* Sc3Se2S2 (C2/m), +1% equibiaxial strain in (001): DFT-PBEsol lowest zone-center optical phonon frequency (negative if imaginary) 101.7 cm-1
* InGa4P5 (R3m), -2% [0001] uniaxial strain: DFT (r2SCAN) lowest zone-center optical phonon frequency (negative if imaginary) 49.02 cm-1, average ε∞ 9.450, directionally averaged long-wavelength refractive index 3.074
* SnCd4Se4Te (R3m), with the lattice vectors of SnGe4Se4Te: r2SCAN+rVV10 lowest zone-center optical phonon frequency (negative if imaginary) 34.62 cm-1
* Sr2SnI6 (C2/m), +3% equibiaxial strain in (001): rVV10 lowest zone-center optical phonon frequency (negative if imaginary) 16.04 cm-1
* Li2GeMoN4 (I-4), +2% biaxial strain parallel to (001), zero out-of-plane strain: DFT-PBEsol lowest zone-center optical phonon frequency (negative if imaginary) 233.3 cm-1
* Ta3NbW2Ru2 (Pmm2): DFT-PBEsol lowest zone-center optical phonon frequency (negative if imaginary) 101.5 cm-1, λe-ph 0.233, electronic MFP λe (T = 300 K) 13.96 nm
* Hf4Nb4InGa (Cmmm): DFT-PBEsol lowest zone-center optical phonon frequency (negative if imaginary) 67.46 cm-1
* MgCd3Hg2S6 (P3m1), -0.8% [11-20] uniaxial strain: DFT-PBEsol lowest zone-center optical phonon frequency (negative if imaginary) 21.42 cm-1
* CaAl2C2 (P-3m1): DFT-PBEsol lowest zone-center optical phonon frequency (negative if imaginary) 201.9 cm-1, directionally averaged lattice thermal conductivity κL at 300 K 27.17 W m⁻¹ K⁻¹, in-plane (⊥ c) lattice thermal conductivity at 300 K 31.63 W m⁻¹ K⁻¹, κL along the c axis at 300 K 18.24 W m⁻¹ K⁻¹, isotopically pure lattice thermal conductivity κ_pure at 300 K, averaged over x, y and z 27.90 W m⁻¹ K⁻¹, average ε∞ 9.123
* Sr3BiBr3 (Pm-3m): DFT-PBEsol lowest zone-center optical phonon frequency (negative if imaginary) 36.23 cm-1, average ε∞ 5.332, directionally averaged long-wavelength refractive index 2.309, extraordinary minus ordinary refractive index 0.000
* HfGeO4 (I-4m2): PET-MAD-S 1.6 (machine-learned potential) lowest zone-center optical phonon frequency (negative if imaginary) 134.2 cm-1, directionally averaged lattice thermal conductivity κL at 300 K 10.79 W m⁻¹ K⁻¹, in-plane (⊥ c) lattice thermal conductivity at 300 K 12.86 W m⁻¹ K⁻¹, κL along the c axis at 300 K 6.668 W m⁻¹ K⁻¹, isotopically pure lattice thermal conductivity κ_pure at 300 K, averaged over x, y and z 10.84 W m⁻¹ K⁻¹
* Hf2Si (I4/mcm), -1.2% biaxial strain in the (001) plane: hybrid DFT (HSE06) lowest zone-center optical phonon frequency (negative if imaginary) 103.9 cm-1